Simulation summary

According to r2SCAN meta-GGA, K at the Al position in ordered Ga0.875Al0.125As (F-43m) (alloy with an ordered atomic arrangement) has a Q_Bader(K), q = 0 of 0.72 e and a Q_Bader(K), q = -2 of 0.71 e.